Computed values

compound & space group & system & functional & volume [A^3/atom] \\
\hline
Zr₆CuIn & Pm3̄ & - & HSE06 & 21.3 \\
Mg2Hg2Se3Te & P3m1 & +1% biaxial strain in the (0001) plane & HSEsol & 29.1 \\